{"compound": "Ti–O cleavage reaction Ti(OH)3–OSi(OH)3 + H2O2 in water (titanium silicate cluster model, O–O bond unbroken)", "system": "explicit solvation by 3 further H2O, 1 mol dm⁻³ etchant, mechanism in which the metal first coordinates the new ligand", "method": "ωB97M-V/C-PCM//B3LYP-D4", "remark": "this method missed its lab check; includes the metal's uptake of water; the metal may hold too few waters; forms with a further bridge, which can be much lower, were left out", "complexation free energy at 25 °C (reactant complex minus separated reactants) [kJ mol⁻¹]": 6.6, "relative Gibbs energy of TS1 (Ti-O formation, 25 °C, separated reactants taken as zero) [kJ mol⁻¹]": 7.5, "G_rel of the 1st intermediate (intact bond, new metal-bound group other than H2O, T = 25 °C, referenced to separated reactants) [kJ mol⁻¹]": -4.7, "G_rel of the 2nd TS (H transfer, 25 °C, reference: reactants at infinite separation) [kJ mol⁻¹]": 22.3, "second-intermediate free energy referenced to the free reactants (bond not yet broken, entering group other than water bonded to the metal, 25 °C) [kJ mol⁻¹]": -20.6, "Gibbs free energy of TS3 (H transfer) relative to the separated reactants at 25 °C [kJ mol⁻¹]": -3.9}
{"compound": "the aqueous cleavage of the Si-H bond of SiH(CH3)2-H (a cluster model of hydrogen-rich SiC or SiCO) by HF2⁻", "system": "3 further explicit waters, etchant at 1 mol/L, direct path with no adduct", "method": "PBE0-D3(BJ)/SMD//B3LYP-D4", "remark": "this method missed its lab check", "complexation free energy at 25 °C (reactant complex minus separated reactants) [kJ mol⁻¹]": 29.5, "activation free energy ΔG‡ for Si–H scission with Si–F bond formation and H transfer at 25 °C (referenced to infinitely separated reactants) [kJ mol⁻¹]": 89.1, "ΔG of the product complex vs. separated reactants (25 °C) [kJ mol⁻¹]": -35.8}
{"compound": "reaction in water in which H2O2, acting with HF, oxidizes the Ge–Si bond of GeH(SiH3)(OH)-SiH3 (a molecular model of SiGe)", "system": "+3 explicit H2O, [preassociated etchant] = 1 M, stepwise oxidation", "method": "ωB97M-V/SMD//B3LYP-D4", "remark": "this method missed its lab check", "complexation free energy at 25 °C (reactant complex minus separated reactants) [kJ mol⁻¹]": 20.9, "Gibbs free energy of the first transition state (Si-F bond formation and 2 H transfers) relative to the separated reactants at 25 °C [kJ mol⁻¹]": 63.3, "ΔG(INT) vs. separated reactants (bond intact, 25 °C) [kJ mol⁻¹]": 16.0, "Gibbs energy of the second transition state relative to the separated reactants (Ge-O forms, Si-O forms, Ge-Si breaks, O-O breaks and 2 H transfers, 25 °C) [kJ/mol]": 76.5, "ΔG of the product complex vs. separated reactants (25 °C) [kJ mol⁻¹]": -437.4}
{"compound": "Si–Si cleavage through H3PO4-assisted water attack on SiH2F-SiH3 (a molecular model of silicon) in aqueous solution", "system": "with 3 extra explicit water molecules and 1 M etchant, via an associative route", "method": "ωB97M-V/C-PCM//B3LYP-D4", "remark": "this method missed its lab check", "complexation free energy at 25 °C (reactant complex minus separated reactants) [kJ mol⁻¹]": 33.4, "first transition-state free energy with respect to infinitely separated reactants (silicon–oxygen bond formation and hydrogen transfer, 25 °C) [kJ mol⁻¹]": 100.5, "free-energy difference at 25 °C (first intermediate, an adduct, minus separated reactants) [kJ mol⁻¹]": 70.8, "G_rel of intermediate 2 after bond scission and attachment of a new group to the center (25 °C, reference: separated reactants) [kJ mol⁻¹]": 97.7, "ΔG of the product complex vs. separated reactants (25 °C) [kJ mol⁻¹]": -84.6}